Calculated properties

In₂GaAlSb₄ [R3m] by PET-OMAD-S+D3(BJ) (machine-learned potential) → single-crystal elastic constant C44 19.31 GPa, VRH Poisson's ratio 0.303, Vickers hardness predicted by an empirical model 3.330 GPa, aggregate compressional wave velocity VP 3.754 km/s, transverse elastic wave velocity in the polycrystal 1.997 km/s, Debye temperature derived from elastic moduli 212.6 K
SrMnAlIn₂ [P4/mmm] by PET-OMat-S (machine-learned potential) (remark: not the ground state) → single-crystal elastic constant C44 14.43 GPa, VRH Poisson's ratio 0.271, aggregate compressional wave velocity VP 4.097 km/s, transverse elastic wave velocity in the polycrystal 2.296 km/s, Debye temperature derived from elastic moduli 262.7 K
Mn₂Fe₃AlS₈ [R3̄m] by PET-OMat-S (machine-learned potential) → single-crystal elastic constant C44 34.50 GPa, VRH Poisson's ratio 0.321, aggregate compressional wave velocity VP 5.492 km/s, transverse elastic wave velocity in the polycrystal 2.820 km/s, Debye temperature derived from elastic moduli 367.5 K
Nb₄CrMn₃ [P4/mmm] by PET-OMat-S (machine-learned potential) → single-crystal elastic constant C44 57.75 GPa, VRH Poisson's ratio 0.329, aggregate compressional wave velocity VP 6.083 km/s, transverse elastic wave velocity in the polycrystal 3.072 km/s, Debye temperature derived from elastic moduli 419.4 K
Ir4Rh4Zn4Al3Ga [P-42m] by PET-OMAD-S (machine-learned potential) → single-crystal elastic constant C44 116.8 GPa, VRH Poisson's ratio 0.296, aggregate compressional wave velocity VP 5.206 km/s, transverse elastic wave velocity in the polycrystal 2.801 km/s, Debye temperature derived from elastic moduli 393.5 K
Zn₄S₂SeTe [P3m1] by MACE-MPA-0 (machine-learned potential) → single-crystal elastic constant C44 18.89 GPa, VRH Poisson's ratio 0.314, aggregate compressional wave velocity VP 4.218 km/s, transverse elastic wave velocity in the polycrystal 2.197 km/s, Debye temperature derived from elastic moduli 256.0 K
Hf₃ZrO₂Te₂ [P3m1], using the Hf₃ZrC₂Te₂ cell parameters by MACE-MPA-0 (machine-learned potential) → single-crystal elastic constant C44 72.45 GPa, VRH Poisson's ratio 0.342, aggregate compressional wave velocity VP 4.416 km/s, transverse elastic wave velocity in the polycrystal 2.164 km/s, Debye temperature derived from elastic moduli 278.4 K
Sc2Rh4GaAl [P4/mmm] by MACE-MPA-0 (machine-learned potential) → single-crystal elastic constant C44 90.16 GPa, VRH Poisson's ratio 0.304, aggregate compressional wave velocity VP 5.809 km/s, transverse elastic wave velocity in the polycrystal 3.081 km/s, Debye temperature derived from elastic moduli 414.6 K